{"formula": "Al2 As1 Bi1 Te4", "sg": "P2/m", "xc": "HSE06", "electronic density of states near the Fermi level (within about 0.2 eV) [states/eV per atom]": 0.345}
{"formula": "3R-niobium(IV) sulfide", "case": "(0001) in-plane biaxial strain of -1%", "xc": "HSEsol", "electronic density of states near the Fermi level (within about 0.2 eV) [states/eV per atom]": 0.702, "average band velocity magnitude at EF [10⁵ m/s]": 2.940}
{"formula": "Fe8 In1", "sg": "I4/mmm", "xc": "r²SCAN+rVV10", "electronic density of states near the Fermi level (within about 0.2 eV) [states/eV per atom]": 0.702, "DOS spin polarization near EF [%]": -52.40, "maximum atom-resolved spin moment [μB]": 2.850}
{"formula": "Mo1 Nb1 Se3 Te1", "sg": "P3m1", "xc": "rSCAN", "remark": "doubtful: a missing or small moment may come from starting with too little spin, or none", "electronic density of states near the Fermi level (within about 0.2 eV) [states/eV per atom]": 0.541, "maximum atom-resolved spin moment [μB]": 0.000}
{"formula": "Fe4 Ge1 Si3 Y2", "sg": "Amm2", "case": "(001) in-plane biaxial strain of -2.4%", "xc": "PBEsol", "electronic density of states near the Fermi level (within about 0.2 eV) [states/eV per atom]": 1.061, "strain energy [meV/atom]": 12.88, "mean in-plane stress (negative in compression) [GPa]": -5.649}
{"formula": "B11 TiAu", "xc": "r2SCAN", "electronic density of states near the Fermi level (within about 0.2 eV) [states/eV per atom]": 0.504, "average band velocity magnitude at EF [10⁵ m/s]": 4.432}
{"formula": "Au3 Ge1 Sr2", "sg": "R-3m", "case": "(0001) in-plane biaxial strain of -1.5%", "xc": "HSE06", "electronic density of states near the Fermi level (within about 0.2 eV) [states/eV per atom]": 0.408, "strain energy [meV/atom]": 2.294, "mean in-plane stress (negative in compression) [GPa]": -0.977}
{"formula": "ScMoV4", "sg": "F-43m", "xc": "HISS", "electronic density of states near the Fermi level (within about 0.2 eV) [states/eV per atom]": 1.498}